{"compound": "MgTi2H7 (magnesium titanium hydride)", "space_group": "No. 71", "method": "r2SCAN", "formation energy [eV atom⁻¹]": -0.32}
{"compound": "LaAuCd intermetallic", "space_group": "No. 189", "method": "PBE", "magnetic moment [μ_B/atom]": 0.00}
{"compound": "KAuSe2 (potassium gold selenide)", "space_group": "No. 127", "method": "optB86b-vdW", "D_calc [g cm⁻³]": 6.03, "energy relative to the most stable decomposition products [meV atom⁻¹]": -38}
{"compound": "K4NiO4", "space_group": "I-42m", "method": "r2SCAN", "atomic volume [Å³/atom]": 24.1}
{"compound": "Pd2BrCl3", "space_group": "P-1", "method": "r2SCAN+rVV10", "magnetic moment [μ_B/atom]": 0.00}
{"compound": "Sr3PtCu2As3", "space_group": "P-62m", "method": "r2SCAN+rVV10", "modulus of rigidity [GPa]": 42.5, "modulus of elasticity [GPa]": 107}
{"compound": "MgMn2As2 (magnesium manganese arsenide)", "space_group": "No. 164", "system": "double counting: following, kelvin: 600", "method": "PBEsol+DMFT at 600 K, paramagnetic", "paramagnetic DMFT band gap [eV]": 1.1, "maximum persistent local magnetic moment along one axis in the paramagnetic state (DMFT) [Bohr magnetons]": 4.6, "max. local √⟨m_z²⟩ (DMFT) [Bohr magnetons]": 4.63}
{"compound": "ScTi2Al7 intermetallic", "space_group": "No. 65", "method": "r2SCAN", "formation energy [eV atom⁻¹]": -0.47}
{"compound": "KCuNiF6 (potassium copper nickel fluoride)", "space_group": "No. 131", "system": "double counting: following, kelvin: 600", "method": "PBEsol+DMFT at 600 K, paramagnetic", "paramagnetic DMFT band gap [eV]": 5.3, "maximum persistent local magnetic moment along one axis in the paramagnetic state (DMFT) [Bohr magnetons]": 1.9, "max. local √⟨m_z²⟩ (DMFT) [Bohr magnetons]": 1.92}
{"compound": "Cs2Se (cesium selenide)", "space_group": "No. 129", "method": "r2SCAN+rVV10", "D_calc [g cm⁻³]": 4.34, "energy relative to the most stable decomposition products [meV atom⁻¹]": 41, "cohesive energy Ec [eV atom⁻¹]": 2.70, "experiment": "Cs2Se (phase not stated): density 4.39 g/cm³ (pycnometric), cohesive energy 2.85 eV per atom (heats of formation)"}
{"compound": "Ba2Mn2GeAs3", "space_group": "No. 6", "method": "r2SCAN", "largest local moment [Bohr magnetons]": 3.92, "net magnetization [T]": 0.00, "magnitude of the spin polarization at the Fermi level [%]": 0.0, "energetic preference for ferromagnetism over the lowest-lying alternative ordering [meV per magnetic atom]": -419}
{"compound": "KY2CuSe4 (potassium yttrium copper selenide)", "space_group": "No. 63", "method": "HSE06", "magnetic moment [μ_B/atom]": 0.00}
{"compound": "Ga(OH)3", "space_group": "No. 161", "method": "r2SCAN+rVV10", "formation energy [eV atom⁻¹]": -1.46, "experiment": "Ga(OH)3 (phase not stated): formation enthalpy -964.4 kJ/mol (298 K)"}
{"compound": "Fe3O5 (iron oxide)", "space_group": "No. 15", "method": "r2SCAN+U", "D_calc [g cm⁻³]": 5.11, "energy relative to the most stable decomposition products [meV atom⁻¹]": 119, "total density of states (TDOS) at EF [per eV per atom]": 0.08}
{"compound": "YAgTe2 (yttrium silver telluride)", "space_group": "No. 166", "method": "HSEsol", "magnetic moment [μ_B/atom]": 0.00}
{"compound": "RbCr2F7 (rubidium chromium fluoride)", "space_group": "No. 26", "method": "r2SCAN+U", "magnetic moment [μ_B/atom]": 0.00}
{"compound": "KPdCrF6", "space_group": "P42/mmc", "method": "r2SCAN+U", "formation energy [eV atom⁻¹]": -2.52}
{"compound": "Cs3NiO2(O2)2", "space_group": "No. 2", "method": "r2SCAN+U", "formation energy [eV atom⁻¹]": -1.09}
{"compound": "MnFeF4 (manganese iron fluoride)", "space_group": "No. 6", "method": "r2SCAN+U", "remark": "the magnetic order is undecided", "largest local moment [Bohr magnetons]": 4.29, "net magnetization [T]": 0.80, "energetic preference for ferromagnetism over the lowest-lying alternative ordering [meV per magnetic atom]": -9.9}
{"compound": "VRu2Rh", "space_group": "Cmcm", "method": "r2SCAN", "calculated bandgap energy [eV]": 0.00}
{"compound": "Mn3Co5Al2", "space_group": "I4/m", "method": "r2SCAN", "largest local moment [Bohr magnetons]": 2.89, "net magnetization [T]": 1.24, "magnitude of the spin polarization at the Fermi level [%]": 82, "energetic preference for ferromagnetism over the lowest-lying alternative ordering [meV per magnetic atom]": 34}
{"compound": "Sm5CuBi3 intermetallic", "space_group": "No. 193", "method": "r2SCAN", "remark": "4f moments left out; the magnetic order is undecided", "magnetic moment [μ_B/atom]": 0.04}
{"compound": "K3ZnPH2", "space_group": "No. 8", "method": "r2SCANh", "magnetic moment [μ_B/atom]": 0.00}
{"compound": "NiPdS2 (nickel palladium sulfide)", "space_group": "No. 115", "method": "r2SCAN", "magnetic moment [μ_B/atom]": 0.00}